First-principles data

Task: estimate the DFT (PBEsol) result for ZnCo₂Si (space group P4/mmm).
Answer: E_form -0.4 eV/atom

Q: What does r2SCAN+U give for RbCr3O8 (space group C2/m)?
A: The E_form is -2.0 eV/atom.